With r2SCAN+rVV10, we obtain for orthorhombic Ba2ZnS3 (Pnma) a highest mode slope of 4.8 cm-1/GPa, a highest mode Gruneisen parameter of 0.74, a least Gruneisen parameter of modes from 50 cm-1 of 0.73 and a bulk modulus of 50 GPa.